First-principles data

1. gas-phase oxidative addition Ir(EtCp) + HBr → IrH(EtCp)Br: ωB97X-D3(BJ) interatomic distance of the former Br–H bond in the product 2.81 Å, Br-H Mayer BO (cleaved bond, product) 0.00, product Ir-Br bond length (bond formed by the reaction) 2.39 Å, Mayer bond index for the Ir-Br bond formed in the product 0.91, product Ir-H bond length (bond formed by the reaction) 1.60 Å, Mayer bond index for the Ir-H bond formed in the product 0.93
2. transition state of the gas-phase oxidative addition Rh(Me-amd)(CO)2 + HBr → RhH(Me-amd)Br(CO)2, singlet path; Me-amd: N,N'-dimethylacetamidinate: ωB97X-D3(BJ) bond-breaking Br···H distance 1.84 Å, Mayer bond order of the breaking Br–H bond 0.34, length of the forming Rh–Br bond 2.70 Å, Mayer bond order of the developing rhodium–bromine bond 0.61, length of the forming Rh–H bond 1.59 Å, Mayer bond order of the developing rhodium–hydrogen bond 0.59